First-principles data

- monoclinic HfO2 (P21/c), Ba–vacancy complex (BaHf–VO), charge +1, spin 1/2, on the O site with 3 Hf at a mean 2.08 Å, about C1 symmetry, nucleus: Hf with 7 O at 2.06 to 2.25 Å, 3.39 Å from the atom with the most spin: DD-PBE0 on HSE06 geometries (remark: this charge is never the stable one; the isotropic part lacks core polarization) isotropic hyperfine coupling constant of ¹⁷⁷Hf -5.60 MHz, ¹⁷⁷Hf dipolar HFC A_dip (A∥ = A_iso + 2A_dip) -0.12 MHz